{"compound": "Al2Mg3N4", "space_group": "C2/c, no. 15", "method": "MPB, on r2SCAN with the gap of HSE06", "min. pitch of two adjacent waveguides operating at 532 nm [nm]": 855}
{"compound": "ZnSrOTe", "space_group": "P63mc, no. 186", "method": "MPB, on r2SCAN with the gap of HSE06", "min. pitch of two adjacent waveguides operating at 532 nm [nm]": 589}
{"compound": "BiLa3O6", "space_group": "R-3, no. 148", "system": "gap: own, wavelength: 532, height: 106", "method": "MPB, on r2SCAN", "min. pitch of two adjacent waveguides operating at 532 nm [nm]": 742}
{"compound": "Ca3Li4Si2N6", "space_group": "C2/m, no. 12", "method": "MPB, on r2SCAN with the gap of HSE06", "min. pitch of two adjacent waveguides operating at 532 nm [nm]": 801}